Simulation summary

Compound	Space group	Case	Theory	Result	experiment
orthorhombic RuV5	No. 65	-0.75% isotropic strain within the (100) plane	r2SCAN meta-GGA	lattice parameter a 4.269 angstrom; unit-cell edge length b 8.878 angstrom; c 4.136 angstrom; density 7.538 g/cm^3; average nearest-neighbor distance 2.538 angstrom; minimum first-shell distance around V 2.526 angstrom	-
tetragonal GeSe	No. 87	-	r2SCAN+rVV10	lattice parameter a 11.08 angstrom; c 3.645 angstrom; density 4.503 g/cm^3; average nearest-neighbor distance 2.521 angstrom; average bond length from Ge to its 3 closest atoms 2.562 angstrom	GeSe (Pnma): density 5.6 g/cm³
monoclinic BrHSTl2	No. 11	uniaxial strain ε = +2% along [100]	r2SCAN meta-GGA	lattice parameter a 6.744 angstrom; unit-cell edge length b 4.628 angstrom; c 9.436 angstrom; density 6.318 g/cm^3; average nearest-neighbor distance 2.397 angstrom; minimum first-shell distance around Tl 3.087 angstrom	-
tetragonal Ca3Cu2Mg	No. 123	-	r2SCAN meta-GGA	lattice parameter a 3.558 angstrom; c 11.88 angstrom; density 3.000 g/cm^3; average nearest-neighbor distance 3.128 angstrom; minimum first-shell distance around Ca 3.044 angstrom; distance from calcium to the furthest atom in its first coordination sphere 3.084 angstrom	-
trigonal SSeZr	No. 156	+2% isotropic strain within the (0001) plane	r2SCAN+D3(BJ)	lattice parameter a 3.802 angstrom; c 5.951 angstrom; density 4.509 g/cm^3; average nearest-neighbor distance 2.620 angstrom; minimum first-shell distance around Zr 2.576 angstrom; distance from zirconium to the furthest atom in its first coordination sphere 2.709 angstrom	-
orthorhombic Sc2Se2Te	No. 71	-	DFT (PBEsol)	lattice parameter a 3.910 angstrom; unit-cell edge length b 5.320 angstrom; c 12.40 angstrom; density 4.833 g/cm^3; average nearest-neighbor distance 2.707 angstrom; average bond length from Sc to its 6 closest atoms 2.737 angstrom	-
tetragonal CuTi2V	No. 131	-	r2SCAN meta-GGA	lattice parameter a 4.875 angstrom; c 4.837 angstrom; density 6.072 g/cm^3; average nearest-neighbor distance 2.475 angstrom; average bond length from Ti to its 14 closest atoms 2.828 angstrom	-
monoclinic Hg3K6O	No. 12	-	r2SCAN meta-GGA	lattice parameter a 13.20 angstrom; unit-cell edge length b 7.823 angstrom; c 7.235 angstrom; density 3.813 g/cm^3; average nearest-neighbor distance 2.675 angstrom; lattice angle β of the conventional cell 96.51 degrees	-